Computed values

Hf0.5Zr0.5O2 in the polar orthorhombic Pca2_1 structure with La replacing 12.5% and Si replacing 6.25% of the cations, charge-balanced by vacancies on 3.12% of the O sites, cell and ions relaxed to zero stress, single Hf13Zr13La4Si2O62 SQS cell, single-domain state, 1 along the long axis, 3 along P measured from the fluorite phase by DFT (LDA) (remark: not checked against measurements) -> piezoelectric coefficient d31 1.6 pm/V, piezoelectric coefficient d32 -5.3 pm/V, piezoelectric coefficient d15 10.7 pm/V, piezoelectric coefficient d24 16.1 pm/V